With r2SCAN+rVV10, we obtain for a-Al<sub>2</sub>O<sub>3</sub>–HfO<sub>2</sub> (38.9 mol% Al<sub>2</sub>O<sub>3</sub>, 61.1 mol% HfO<sub>2</sub>) (remark: a learned potential made the glass) a density of 6.50 g cm⁻³.
With r2SCAN+rVV10, we obtain for a-Si<sub>0.91</sub>Al<sub>0.09</sub>O<sub>0.84</sub>N<sub>0.74</sub> (remark: a learned potential made the glass) a density of 2.748 g cm⁻³, an elastic modulus (E) of 152.428 GPa, an average number of nearest neighbors per cation of 4.009, an average bond length of 1.700 angstrom and a formation energy per atom of -1.980 eV/atom.